Calculated properties

Crystal  Symmetry  Case  Functional  Remark  Orientationally averaged effective hole mass (harmonic average) [m_e]
InGaSSe  -  2D slab, +1.5% biaxial strain in its plane  GLLB-SC  -  0.650
C8H5IN2O6  P-1  -  LDA  doubtful  7.266